Computed values

rhombohedral Pb2Cd2S3Se in R-3m, rhombohedral | r2SCAN meta-GGA | formation enthalpy -0.69 eV per atom
Cu3Co4Ge2 in P-3m1 | DFT-LDA (remark: doubtful: it includes the strain energy of another functional's geometry) | formation enthalpy -0.08 eV per atom